* In4Sn5 (C2/m): HSE06 DOS near EF (about ±0.2 eV) 0.416 states/eV per atom
* BiAlB2O6 (C2), Cd_Al center, 1 of 4 replaced: WC total magnetic moment per cell 1 μB, maximum atom-resolved spin moment 0.246 μB
* Pt3Zn2, film, in (0001) orientation,, thickness ≈ 11 Å, indexed as {111} in the underlying cubic cell: HSE06 DOS near EF (about ±0.2 eV) 0.385 states/eV per atom
* Nb5Cr (010) surface (Cmmm), thickness t = 6.7 Å: HSE06 (remark: doubtful: it includes the strain energy of another functional's geometry) specific surface energy 2.29 J/m2